amorphous In-Zn-O with In:Zn = 1:2, Zn atom (bonded to 5 O; 2.30 Å from the defect) at an O vacancy (charge +2; the missing O was bonded to 2 In and 2 Zn; nearest metals Zn at 2.3 Å, Zn at 2.3 Å, In at 2.7 Å, In at 3.0 Å and Zn at 3.0 Å) | HSE06 on r²SCAN geometries (remark: such values missed their lab check; a learned potential made the glass) | zinc-67 quadrupolar coupling C_Q: 21.0 MHz
amorphous In-Zn-O with In:Zn = 1:1, Zn atom (bonded to 4 O; 3.59 Å from the defect) at an O vacancy (charge +2; the missing O was bonded to 1 In and 2 Zn; nearest metals Zn at 2.0 Å, Zn at 2.1 Å, In at 2.2 Å, Zn at 3.4 Å and Zn at 3.6 Å) | LAK on r²SCAN geometries (remark: such values missed their lab check; a learned potential made the glass) | zinc-67 quadrupolar coupling C_Q: -18.9 MHz
amorphous In-Zn-O with In:Zn = 1:5, Zn atom (bonded to 3 O; to 4 O without the defect; 3.78 Å from the defect) at an O vacancy (charge 0; the missing O was bonded to 1 In and 3 Zn; nearest metals Zn at 1.7 Å, Zn at 1.7 Å, Zn at 1.7 Å, In at 2.5 Å and In at 3.4 Å) | HSE06 on r²SCAN geometries (remark: such values missed their lab check; a learned potential made the glass) | zinc-67 quadrupolar coupling C_Q: 55.7 MHz
amorphous oxide with a metal composition of In:Ga:Zn = 1:1:4, Zn atom (bonded to 4 O at 1.90 to 2.05 Å), defect-free, quenched sample 6 | r²SCAN with semicore states (remark: such values missed their lab check; a learned potential made the glass) | zinc-67 quadrupolar coupling C_Q: -25.5 MHz
amorphous In-Zn-O with In:Zn = 1:3, Zn atom (bonded to 4 O; 3.92 Å from the defect) at an O vacancy (charge 0; the missing O was bonded to 4 Zn; nearest metals Zn at 1.6 Å, Zn at 1.8 Å, Zn at 1.9 Å, Zn at 2.1 Å and Zn at 3.5 Å) | r²SCAN (remark: such values missed their lab check; a learned potential made the glass) | zinc-67 quadrupolar coupling C_Q: 25.8 MHz | quadrupolar asymmetry: 0.53
amorphous Ga-Zn oxide (Ga:Zn = 1:5), Zn atom (bonded to 4 O at 1.93 to 1.99 Å) (the higher in coupling of 2 such), defect-free, quenched sample 4 | r²SCAN with semicore states (remark: such values missed their lab check; a learned potential made the glass) | zinc-67 quadrupolar coupling C_Q: 23.5 MHz
amorphous Ga-Zn oxide (Ga:Zn = 1:1), Zn atom (bonded to 4 O; 3.46 Å from the defect) at interstitial H (charge -1; as H on metal; nearest metals Zn at 1.6 Å, Zn at 1.7 Å, Ga at 2.8 Å, Ga at 3.3 Å and Zn at 3.4 Å) | LAK on r²SCAN geometries (remark: such values missed their lab check; a learned potential made the glass; usually not the lowest form at this charge; includes a lasting rearrangement of the glass) | zinc-67 quadrupolar coupling C_Q: 24.6 MHz
amorphous In-Zn-O with In:Zn = 2:1, Zn atom (bonded to 4 O; to 5 O without the defect; 2.26 Å from the defect) at interstitial H (charge +1; as a hydroxyl; nearest metals Zn at 2.3 Å, In at 2.6 Å, In at 2.7 Å, In at 2.8 Å and In at 3.0 Å) | r²SCAN (remark: such values missed their lab check; a learned potential made the glass) | zinc-67 quadrupolar coupling C_Q: 30.3 MHz | quadrupolar asymmetry: 0.14